First-principles data

We ran DFT-r2SCAN on lithium aluminum disulfide (LiAlS₂) in P3̄m1 and found that its cell parameter a is 3.478 Å, its c is 6.028 Å, its mass per unit volume is 2.578 g/cm^3 and its avg. NN distance rNN is 2.466 Å.

When Ti2Pt2Ni2InAl in P-4m2 (+1% uniaxial strain along [001], other dimensions held) is calculated with rev-vdW-DF2, the calculated band gap is 0.00 eV.